First-principles data

At the PBE level, Cr$_{2}$HfCN$_{2}$ (I4/mmm) ([110]–[001] shear strain: +6.75%) (remark: not the ground state) shows a ⟨d$_{NN}$⟩ of 2.056 Å, a minimum first-shell coordination distance d$_{min}$ of N of 1.998 Å and a maximum first-shell bond length around nitrogen of 2.347 Å.

At the r2SCAN level, ZrNbRu$_{2}$Si$_{2}$ (Pm) (+2% biaxial strain parallel to (010), zero out-of-plane strain) shows a ⟨d$_{NN}$⟩ of 2.571 Å, a minimum first-shell coordination distance d$_{min}$ of Si of 2.428 Å and a maximum first-shell bond length around silicon of 2.822 Å.

At the PBEsol level, a 2D sheet of ordered SnNCl$_{0.75}$Br$_{0.25}$ (in the unit cell of Ti$_{4}$N$_{4}$Cl$_{3}$Br) shows a ⟨d$_{NN}$⟩ of 2.207 Å, a distance between the outermost atomic planes of 6.058 Å and an average distance from the Sn site to its 4 nearest neighbors of 2.113 Å.

According to PBEsol, WMoN2 (P63/mmc) (+3% uniaxial strain along [1-100], other dimensions held) has a ⟨d$_{NN}$⟩ of 2.170 Å, a minimum first-shell coordination distance d$_{min}$ of W of 2.209 Å and a maximum first-shell bond length around tungsten of 2.214 Å.

According to PBEsol, Ni$_{3}$Au$_{3}$Sn$_{2}$ (Pm) (+1% biaxial strain parallel to (001), zero out-of-plane strain) has a ⟨d$_{NN}$⟩ of 2.626 Å, a minimum first-shell coordination distance d$_{min}$ of Sn of 2.562 Å and a maximum first-shell bond length around tin of 3.196 Å.

According to PBEsol, willemite-II silicon nitride (+2.4% biaxial strain parallel to (111), zero out-of-plane strain) has a ⟨d$_{NN}$⟩ of 1.769 Å, a minimum first-shell coordination distance d$_{min}$ of N of 1.766 Å and a maximum first-shell bond length around nitrogen of 1.783 Å.

According to PBE, titanium mononitride (in the unit cell of TiC) has a ⟨d$_{NN}$⟩ of 2.167 Å and an average distance from the N site to its 6 nearest neighbors of 2.167 Å.

At the PBE level, Ni2InBi (Immm) (on the lattice of Ni2InSb) shows a ⟨d$_{NN}$⟩ of 2.717 Å and an average distance from the Bi site to its 14 nearest neighbors of 2.964 Å.

At the PBEsol level, PdNi$_{3}$SiGe$_{3}$ (Pm) ([001]–[010] shear strain: +3.38%) shows a ⟨d$_{NN}$⟩ of 2.340 Å, a minimum first-shell coordination distance d$_{min}$ of Pd of 2.421 Å and a maximum first-shell bond length around palladium of 2.907 Å.

According to r2SCAN, a 2D sheet of ordered TiS$_{1.5}$Se$_{0.5}$ has a ⟨d$_{NN}$⟩ of 2.438 Å, a distance between the outermost atomic planes of 2.965 Å, an a of 3.455 Å, a lattice parameter b of 5.989 Å and an average distance from the Ti site to its 6 nearest neighbors of 2.457 Å.

According to PBEsol, a sheet of TaMoO4 (-0.75% biaxial strain in its plane) has a ⟨d$_{NN}$⟩ of 2.030 Å, a distance between the outermost atomic planes of 2.395 Å, a minimum first-shell coordination distance d$_{min}$ of O of 2.028 Å and a maximum first-shell bond length around oxygen of 2.057 Å.

According to PBE, SrPbTi$_{2}$O$_{6}$ (I-42m) (+3% strain along the [001] axis, no transverse cell relaxation) has a ⟨d$_{NN}$⟩ of 2.140 Å, a minimum first-shell coordination distance d$_{min}$ of Sr of 2.712 Å and a maximum first-shell bond length around strontium of 2.968 Å.

According to PBEsol, wurtzite InSb (P63mc) (+0.75% shear strain between [0001] and [11-20]) has a ⟨d$_{NN}$⟩ of 2.820 Å, a minimum first-shell coordination distance d$_{min}$ of Sb of 2.820 Å and a maximum first-shell bond length around antimony of 2.830 Å.

According to PBE+D3(BJ), tellurium-I ([1-100]–[11-20] shear strain: +0.75%) has a ⟨d$_{NN}$⟩ of 2.916 Å, a minimum first-shell coordination distance d$_{min}$ of Te of 2.916 Å and a maximum first-shell bond length around tellurium of 2.918 Å.

At the PBE level, Co3S4 (Fd-3m) (+2% biaxial strain in the (001) plane, other dimensions held) shows a ⟨d$_{NN}$⟩ of 2.195 Å, a minimum first-shell coordination distance d$_{min}$ of S of 2.163 Å and a maximum first-shell bond length around sulfur of 2.287 Å.

According to PBE, titanium aluminum carbide 312 (P6$_{3}$/mmc) (+3% strain along the [11-20] axis, no transverse cell relaxation) has a ⟨d$_{NN}$⟩ of 2.238 Å, a minimum first-shell coordination distance d$_{min}$ of C of 2.076 Å and a maximum first-shell bond length around carbon of 2.232 Å.

At the PBEsol level, hcp copper (+2.25% biaxial strain parallel to (10-10), zero out-of-plane strain) shows a ⟨d$_{NN}$⟩ of 2.538 Å, a minimum first-shell coordination distance d$_{min}$ of Cu of 2.538 Å and a maximum first-shell bond length around copper of 2.580 Å.

According to r2SCAN, Ta2NbCN2 (Pm) (+2.25% uniaxial strain along [010], other dimensions held) has a ⟨d$_{NN}$⟩ of 2.098 Å, a minimum first-shell coordination distance d$_{min}$ of N of 2.032 Å and a maximum first-shell bond length around nitrogen of 2.224 Å.

According to PBEsol, ordered Ga$_{0.75}$Al$_{0.25}$As (Pm) (+2% biaxial strain parallel to (001), zero out-of-plane strain) has a ⟨d$_{NN}$⟩ of 2.489 Å, a minimum first-shell coordination distance d$_{min}$ of As of 2.485 Å and a maximum first-shell bond length around arsenic of 2.502 Å.

According to PBE, a 2D sheet of Ga$_{6}$SSe$_{2}$Te$_{6}$ has a ⟨d$_{NN}$⟩ of 2.663 Å, a distance between the outermost atomic planes of 6.669 Å, an a of 6.726 Å and an average distance from the Ga site to its 6 nearest neighbors of 2.804 Å.

At the PBE+D3(BJ) level, ordered In$_{0.25}$Ga$_{0.75}$S (P3m1) (in the unit cell of InGa$_{3}$Se$_{4}$) shows a ⟨d$_{NN}$⟩ of 2.453 Å and an average distance from the S site to its 3 nearest neighbors of 2.453 Å.

According to PBE, a 2D sheet of iron(II) telluride has a ⟨d$_{NN}$⟩ of 2.570 Å, a distance between the outermost atomic planes of 3.669 Å, an a of 3.623 Å and an average distance from the Fe site to its 8 nearest neighbors of 2.570 Å.

According to PBEsol, BaMnPd2 (P4/mmm) (remark: doubtful) has a ⟨d$_{NN}$⟩ of 2.853 Å.

According to PBE, TiSi$_{3}$O$_{8}$ (C2/m) (+2.25% biaxial strain parallel to (010), zero out-of-plane strain) has a ⟨d$_{NN}$⟩ of 1.806 Å, a minimum first-shell coordination distance d$_{min}$ of Ti of 1.927 Å and a maximum first-shell bond length around titanium of 2.039 Å.

According to r2SCAN+D3(BJ), TaWS$_{2}$Se$_{2}$ (P3m1) (+2.4% biaxial strain parallel to (0001), zero out-of-plane strain) has a ⟨d$_{NN}$⟩ of 2.498 Å, a minimum first-shell coordination distance d$_{min}$ of W of 2.449 Å and a maximum first-shell bond length around tungsten of 2.559 Å.

According to r2SCAN, Hf$_{6}$CN$_{5}$ (P-3m1) (+1% strain along the [1-100] axis, no transverse cell relaxation) has a ⟨d$_{NN}$⟩ of 2.260 Å, a minimum first-shell coordination distance d$_{min}$ of Hf of 2.252 Å and a maximum first-shell bond length around hafnium of 2.330 Å.

At the PBE+D3(BJ) level, ordered AlSe$_{0.25}$S$_{0.75}$ (P3m1) (in the unit cell of Ga$_{4}$SeS$_{3}$) shows a ⟨d$_{NN}$⟩ of 2.356 Å and an average distance from the Al site to its 4 nearest neighbors of 2.407 Å.

At the r2SCAN+D3(BJ) level, HfSSe (P3m1) (+3% biaxial strain parallel to (0001), zero out-of-plane strain) shows a ⟨d$_{NN}$⟩ of 2.614 Å, a minimum first-shell coordination distance d$_{min}$ of Se of 2.674 Å and a maximum first-shell bond length around selenium of 2.688 Å.

According to PBE+D3(BJ), ordered As$_{2}$S$_{1.5}$Se$_{1.5}$ (Cm) (-2.25% biaxial strain parallel to (100), zero out-of-plane strain) has a ⟨d$_{NN}$⟩ of 2.449 Å, a minimum first-shell coordination distance d$_{min}$ of As of 2.313 Å and a maximum first-shell bond length around arsenic of 2.768 Å.

At the LDA level, a 2D sheet of Zr$_{2}$SnPtS$_{8}$ shows a ⟨d$_{NN}$⟩ of 2.438 Å, a distance between the outermost atomic planes of 2.986 Å, an a of 7.137 Å, a lattice parameter b of 12.21 Å and an average distance from the S site to its 3 nearest neighbors of 2.505 Å.

According to PBEsol, cubic perovskite CsCdF3 (Pm-3m) (+2% biaxial strain in the (001) plane, other dimensions held) has a ⟨d$_{NN}$⟩ of 2.437 Å, a minimum first-shell coordination distance d$_{min}$ of Cs of 3.183 Å and a maximum first-shell bond length around cesium of 3.215 Å.

At the PBEsol level, ordered Mg$_{0.375}$Zn$_{0.625}$S$_{0.875}$Se$_{0.125}$ (P3m1) (+2% biaxial strain parallel to (11-20), zero out-of-plane strain) shows a ⟨d$_{NN}$⟩ of 2.385 Å, a minimum first-shell coordination distance d$_{min}$ of Mg of 2.432 Å and a maximum first-shell bond length around magnesium of 2.498 Å.